{"compound": "monoclinic PtTeBr2", "space_group": "P2_1/m", "method": "SCAN+rVV10", "remark": "doubtful: it includes the strain energy of another functional's geometry", "formation energy per atom [eV/atom]": -0.58}
{"compound": "monoclinic BaBi2O4", "space_group": "C2/m", "system": "biaxially strained by +1.2% in the (100) plane", "method": "rVV10", "average volume per atom [Å^3/atom]": 20.0}